Formula & Space group & Method & Calculated bandgap energy [eV] \\
\hline
K3AuO & Pm-3m & HSE06 & 1.47 \\
tetragonal TiGe2O6 & P42/mnm & r²SCAN+U & 2.18 \\